Simulation summary

The (111) face of Si4TaW [P4/mmm] was studied in r2SCAN meta-GGA, where its work function equals 4.10 eV.

Within r2SCAN meta-GGA, the (112) surface of LiYBi2 [P4/nmm] is found to have a work function of 4.25 eV.

The (11-22) face of Ge3La5N [P63/mcm] was studied in r2SCAN meta-GGA, where its work function equals 2.76 eV.

The (001) face of Ag2Cs3 [C2/m] was studied in GGA-PBEsol, where its work function equals 2.10 eV.

The (112) face of Al4CuNi [P4/mmm] (spin polarization neglected) was studied in r2SCAN meta-GGA, where its work function equals 4.53 eV.

The (101) face of Pt3Si2 [P21/m] was studied in r2SCAN meta-GGA, where its work function equals 5.31 eV.

The (0001) face of AsBr2N4Zr4 [R-3m] was studied in r2SCAN+rVV10, where its work function equals 5.77 eV.

Within r2SCAN+rVV10, the (011) face of CsCuPrTe3 [Cmcm] is found to have a work function of 5.20 eV.

The (100) face of BaPd4Sb4 [Cmcm] was studied in r2SCAN meta-GGA, where its work function equals 4.06 eV.

The (110) surface of VWTc2 [Fm-3m] was studied in GGA-PBEsol, where its work function equals 4.85 eV.

The (01-18) face of Al2Co4MnSc [R-3m] was studied in r2SCAN meta-GGA, where its work function equals 4.48 eV.

The (114) face of D022 Pd3Ta [I4/mmm] was studied in r2SCAN meta-GGA, where its work function equals 4.55 eV.

Within r2SCAN+rVV10, the (010) face of SbSc5Te5 [C2/m] is found to have a work function of 3.79 eV.

Within r2SCAN meta-GGA, the (112) face of AlSi2 [I41/amd] is found to have a work function of 4.72 eV.

Within r2SCAN+rVV10, the (11-20) surface of Rb3O [P63/mcm] is found to have a work function of 1.87 eV.

The (0001) face of AlNb3O6 [P6322] was studied in r2SCAN meta-GGA, where its work function equals 4.91 eV.

Within r2SCAN meta-GGA, the (100) face of Ir4OsPtSb6Ta3Y3 [Pmm2] is found to have a work function of 3.99 eV.

Within r2SCAN meta-GGA, the (10-13) face of BCSc [P63/mmc] is found to have a work function of 3.42 eV.

The (311) surface of rock-salt AlP [Fm-3m] was studied in r2SCAN meta-GGA, where its work function equals 5.14 eV.

Within r2SCAN meta-GGA, the (211) face of Mo2Si [I4/mcm] is found to have a work function of 4.48 eV.

The (0001) surface of C40 NbSi2 [P6222] was studied in GGA-PBEsol, where its work function equals 4.08 eV. When NbSi2 (P6222) is measured, the work function is 4.19 eV (298 K).

Within r2SCAN meta-GGA, the (100) face of BePt6RhSiTi [Imm2] is found to have a work function of 5.03 eV.

The (02-21) face of Co2Sn3Te3 [R-3] (spin polarization neglected) was studied in r2SCAN meta-GGA, where its work function equals 4.51 eV.

Within r2SCAN meta-GGA, the (01-18) face of Cu3Si2 [R-3m] is found to have a work function of 4.51 eV.

The (151) face of TaW [Cmmm] was studied in r2SCAN meta-GGA, where its work function equals 4.48 eV.

The (112) face of LuNiSi2Zn [I-4m2] (spin polarization neglected) was studied in r2SCAN meta-GGA, where its work function equals 4.52 eV.

Within r2SCAN meta-GGA, the (10-12) face of B4ErW [P6/mmm] is found to have a work function of 3.90 eV.

Within r2SCAN meta-GGA, the (10-10) face of Cu2Ge [P-62m] is found to have a work function of 4.62 eV.

The (110) face of GeTe2Tl [Pbam] was studied in r2SCAN+rVV10, where its work function equals 4.25 eV.

The (11-20) surface of Sr3Pd2Cu [P-3m1] was studied in r2SCAN meta-GGA, where its work function equals 2.38 eV.

Within r2SCAN meta-GGA, the (0001) face of Al2Ge2Tb [P-3m1] is found to have a work function of 4.14 eV.

Within r2SCAN+rVV10, the (110) face of Bi2OSr3 [Pbam] is found to have a work function of 3.73 eV.